{"compound": "MgCe", "space_group": "Pm-3m", "system": "(110) surface, 8.0 Å film", "method": "PBEsol+SOC", "remark": "doubtful", "density of states N(E) averaged over approximately EF ± 0.2 eV [states/eV per atom]": 4.655}